Calculated properties

Y8SbTe4Se3 (R-3m), S substituting for Te (site 1 of 2), 1 in 8
functional: HISS
DOS near E_F (about ±0.4 eV): 0.362 states/eV per atom

ZrTiIr2Co2Zn2 (P-4m2), neutral Ir vacancy, 32-atom cell
functional: r2SCAN meta-GGA
DOS near E_F (about ±0.4 eV): 0.368 states/eV per atom